Computed values

tetragonal arsenic pentafluoride (AsF5) (space group I4/m) by r2SCAN+rVV10 → gap slope with pressure -4.6 meV/GPa, calculated gap slope with log volume 0.08 eV, calculated least direct gap slope with log volume -0.89 eV, hydrostatic bulk modulus 17.0 GPa
YbPdTl (space group P-62m) by DFT (r2SCAN) → unscreened plasma energy of free electrons 3.25 eV, lowest plasmon 11.14 eV, plasmonic quality −ε1/ε2 at 633 nm 0.75, sunlight absorbed by an opaque piece 36 %, daylight through a 10 nm film 34 %, width of hyperbolic range 0.00 eV
orthorhombic Ni4Sb (space group Imma) by DFT (r2SCAN) → magnetisation 0.31 T, spin polarisation at Fermi level -48 %
monoclinic MnPbKCl5 (space group C2/c) by r2SCAN+U+rVV10 shifted to the HSE06 gap → refractive index at 589 nm (nearly perpendicular to the bc plane) 1.80, refractive index at 589 nm (at 6° from c) 1.82, refractive index at 589 nm (along b) 1.82
orthorhombic Bi4Sr3 (space group Cmcm) by r2SCAN+rVV10 → mean Bader basin volume (Sr) 21.9 Å³, mean Bader basin volume (Bi) 45.7 Å³
Li2Mn2(SO4)3 (space group C2/c) by r2SCAN+U → quadrupole coupling size (Mn) 12.9 MHz, highest NQR line (Mn) 3.52 MHz
cubic Mo6GeSi (space group Pm-3) by DFT (r2SCAN) → reflectance (450 nm) 60 %, reflectance (550 nm) 58 %, reflectance (633 nm) 58 %, reflectance (650 nm) 58 %
monoclinic TiAcKS4 (space group P2_1/m) by r2SCAN+rVV10 → hole mass (along b) 0.59 m_e, hole mass (at 9° from [10−1]) 1.8 m_e, hole mass (at 4° from [101]) 14 m_e
tetragonal Cu2Ca3O4Cl2 (space group I4/mmm) by r2SCAN+U → energy above hull 0.0 meV/atom, density 3.99 g/cm³
monoclinic FeCdRbBr5 (space group C2/c) by r2SCAN+U+rVV10 → net moment 0.0 μB per atom
orthorhombic Zn6Au2Cu3 (space group Imm2) by DFT (r2SCAN) → mean Bader basin volume (Cu) 12.9 Å³, mean Bader basin volume (Au) 20.4 Å³, mean Bader basin volume (Zn) 12.9 Å³
Y3MoO7 (space group C2221) by r2SCAN+U → magnetisation 0.081 T